GeSi3 (space group P-4m2), point defect Sb_Si, ordered alloy, 2g site coordinated by 2 Si and 2 Ge (mean distance 2.38 Å), growth conditions minimizing the formation energy, μ_Sb = 0 eV and μ_Si = 0 eV referenced to the elemental phases / r2SCAN with HSE06 band edges + a hydrogenic model with r2SCAN's band mass (remark: not checked against measurements) / charge-state 0 formation energy (EF at the VB maximum) 1.04 eV
bare TiN(100), ordered monolayer of the alkyne C6H10 (R-C≡CH → RCC* + ½ H2, R = butyl), 3.2 molecules per nm², 2 per cell / rev-vdW-DF2 (remark: this kind of calculation missed its lab check; such changes were mostly too negative) / ΔWF upon coating 0.73 eV
As-terminated In0.5Ga0.5As(001)/Al2O3 heterostructure, As atom (bonded to 1 Al at 2.43 Å, 1 Ga at 2.44 Å and 1 In at 2.61 Å; 4.5 Å from the defect's centre; 1.0 Å into the In0.5Ga0.5As from the interface) at an As dangling bond (backed by one Al, one Ga and one In) (charge -1; 0.8 Å into the In0.5Ga0.5As from the interface) in a stack / PBEsol ΔSCF on HSE06 geometries (remark: atoms' shifts narrowly missed their lab check; one small model of the interface; the alloy is an ordered stand-in) / As 3d CLS vs. the mean BE in the defect-free In0.5Ga0.5As interior -0.83 eV / initial-state part of ΔEB(As 3d) w.r.t. the mean EB of interior sites in In0.5Ga0.5As with the defect absent -0.96 eV / As 3d CLS, final-state term (zero at the mean line inside defect-free In0.5Ga0.5As) 0.13 eV
reaction WF2(NH2)(g) + e⁻ → WF(NH2)⁺(g) + F⁻(g) + e⁻ / B2GP-PLYP-D3(BJ)//ωB97X-D3(BJ) (remark: not checked against measurements; a ground state's spin is unsure) / thermochemical threshold Eth(0 K) 9.88 eV
amorphous InGaZnO4 of low density (5.53 g/cm³), O atom (bonded to 1 In and 2 Zn at 1.91 to 2.05 Å), defect-free, quenched sample 3 / r2SCAN (remark: such values missed their lab check; a learned potential made the glass) / C_Q (e²qQ/h) of ¹⁷O 5.05 MHz / asymmetry parameter of the nuclear quadrupole interaction 0.74
MoBr3 on Si-terminated Mo3Si(110) / RPBE//rev-vdW-DF2 (remark: the same calculation in rev-vdW-DF2 missed its lab check on binding energies) / free energy of adsorption with harmonic vibrational contributions at 200 °C and 10 Pa -1.31 eV / free energy of adsorption with harmonic vibrational contributions at 300 °C and 10 Pa -1.02 eV / free energy of adsorption with harmonic vibrational contributions at 400 °C and 10 Pa -0.73 eV
chlorine at the [1-10] tilt Σ3 (112) symmetric coincidence-site-lattice grain boundary in BCC Mo, areal solute density 1/0.73 nm⁻² / PBEsol (remark: only its sign in r2SCAN was checked against measurements) / Rice-Wang strengthening energy per solute atom (positive = strengthening, negative = embrittling), solute in its most stable site on either fracture surface -5.46 eV
amorphous In-Ga-Zn oxide (In:Ga:Zn = 2:1:2), In atom (bonded to 6 O; 3.74 Å from the defect) at interstitial H (charge -1; as a hydroxyl; nearest metals Ga at 2.4 Å, Zn at 2.4 Å, Zn at 2.6 Å, Zn at 2.7 Å and Zn at 2.9 Å) / HSE06 on r2SCAN geometries (remark: such values missed their lab check, which had only other elements; a learned potential made the glass; metals trap two of the electrons, and in HSE06 such forms are almost never as stable as charge +1; includes a lasting rearrangement of the glass) / C_Q(¹¹⁵In) 250 MHz
amorphous ternary oxide containing indium and zinc in a mole ratio of 1 to 3, O atom (bonded to 2 In and 2 Zn; 2.51 Å from the defect) at interstitial H (charge -1; as a hydroxyl; nearest metals Zn at 2.0 Å, Zn at 2.2 Å, Zn at 2.6 Å, In at 2.6 Å and Zn at 2.7 Å) / LAK on r2SCAN geometries (remark: such values missed their lab check; a learned potential made the glass; it may ionize in a larger cell; metals trap two of the electrons, and in HSE06 such forms are almost never as stable as charge +1) / C_Q (e²qQ/h) of ¹⁷O 1.71 MHz
gas-phase dissociation ZnMe(SiMe3) → ZnMe + SiMe3 / PBE0-D3(BJ)//ωB97X-D3(BJ) (remark: not checked against measurements) / bond dissociation energy D_0 2.78 eV
wurtzite GaN with Ca on 4.17% of the cation sites and Hf on 4.17% of the cation sites, stress-free, one quasi-random Ga44Ca2Hf2N48 cell / LDA (remark: not checked against measurements) / electromechanical coupling factor kt² 2.9 %
the reaction CN* → C* + N* on Mo/Si-terminated tetragonal MoSi2(110) / r2SCAN+rVV10//rev-vdW-DF2 (remark: not checked against measurements) / reaction energy at infinite separation of the adsorbed species -1.59 eV
gas-phase dissociation W(O)Me → WMe + O / B2GP-PLYP-D3(BJ)//ωB97X-D3(BJ) (remark: not checked against measurements) / bond dissociation energy D_0 7.51 eV
Br atom elimination from TiClBr3 upon gas-phase electron capture to leave the TiClBr2⁻ anion / r2SCAN-D4//ωB97X-D3(BJ) (remark: not checked against measurements) / thermochemical threshold Eth(0 K) 1.53 eV
Al(NMe2)3 adsorbed on bare Cu(111), 0.67 intact molecules per nm² / rev-vdW-DF2 (remark: the same calculation in r2SCAN+rVV10 missed its lab check; counts from the monomer, though the vapour can be largely dimers) / Ead (negative values indicate attraction to the surface) -1.61 eV
two-atom system of uncharged Ru and Sn in free space, different orbitals for different spins, lowest state found / scalar-relativistic r2SCAN / 2M_S at R = 0.9 Å 0.00 / 2M_S at R = 1 Å 2 / 2M_S at R = 1.1 Å 2 / 2M_S at R = 1.2 Å 2 / 2M_S at R = 1.3 Å 0.00 / 2M_S at R = 1.4 Å 0.00
amorphous HfO2 with 6.7 OH per nm², reaction O-H* + MoCl5 → O-MoCl4* + HCl at a full inhibitor layer of butanethiol (bound by BuSH + OH* → C4H9S* + H2O; 3.3 per nm²), less one molecule per cell,, 1.19 nm² cell, gas at 10 Pa / transition-state theory on r2SCAN+rVV10 (remark: not checked against measurements; one patch of a glass that a learned potential made; with estimated vibrations) / log₁₀ of the net reaction rate per surface site (s⁻¹) at 250 °C, side reactions ignored 4.1 / log₁₀ of the net reaction rate per surface site (s⁻¹) at 400 °C, side reactions ignored 4.1 / log₁₀ of the net reaction rate per surface site (s⁻¹) at 550 °C, side reactions ignored 4.0
polar orthorhombic (Pca21) HfO2 with Ca on 3.12% of the cation sites and compensating vacancies on 1.56% of the O sites, clamped to the polar phase's (111) plane at +2% biaxial strain, in its own lowest orientation, one quasi-random Hf31CaO63 cell / PBEsol (remark: not checked against measurements) / smallest pseudocubic lattice constant 5.064 Å / intermediate pseudo-cubic cell parameter 5.091 Å / long-axis lattice parameter of the pseudocubic cell 5.278 Å
0.5 point of the 1/3[1-100] slip path on (0001) in random hcp Ru0.833Rh0.167, local composition same as the bulk alloy (unsegregated) / r2SCAN (remark: not checked against measurements) / generalised stacking-fault energy (GSFE) 883 mJ/m²
H adatom on the mixed Al/Ni-terminated NiAl(110) surface, 1.4 H/nm², most stable site / rev-vdW-DF2 / vibrational wavenumber of H in the frozen host (lowest of its three modes) 430 cm^-1 / middle of the three vibrational frequencies of H (host atoms fixed) 1018 cm^-1 / highest of three vibrational eigenfrequencies with only the H atom free to move 1078 cm^-1
elementary step Ni(PF3)2* → Ni(PF3)* + PF3* on NiSi(111) with mixed Ni/Si termination / optB88-vdW//rev-vdW-DF2 (remark: the same calculation in rev-vdW-DF2 missed its lab check) / ETS − EIS, with the adsorbed reactant as initial state 0.38 eV
gold (space group Fm-3m), Sc substituting for Au at the unstable stacking fault for 1/6[11-2] slip on (111) / r2SCAN / QTAIM charge of Sc in the site adjacent to the fault plane 1.75 e / nearest-neighbour distance of Sc at the site closest to the fault plane 2.845 Å / scandium Bader net charge away from the fault (bulk-like site) 1.74 e / nearest-neighbor distance of Sc far from the fault 2.896 Å / V_rel (far from the fault) 1.7 Å^3
[Fe(C5H5N)(H2O)5]³⁺ in aqueous solution, octahedral, sextet, ligand bound by 1 ring N; ligand, in any protonation state: pyridine / B3LYP-D4/C-PCM with no outer waters / O–H bond length of the H with the most positive partial charge 0.974 Å / zero-point vibrational energy (ZPVE) 564.6 kJ/mol / Fe coordination number 6
wurtzite GaN (space group P63mc), Pb on Ga's site, net spin 0 μB at charge +1 and 1 μB at charge 0 / HISS + one-dimensional multiphonon theory with HSE06 coupling (remark: from an extrapolated curve; near or past the s-wave limit, so it only shows fast capture; such values missed their lab check badly, and real capture can be far faster) / σn (direct multiphonon, 300 K, q = +1) 1.9e-12 cm²